Calculated properties

PBEsol gives Li6SbAs (Amm2) an average distance d_avg from As to the 11 nearest atoms of 2.758 Å.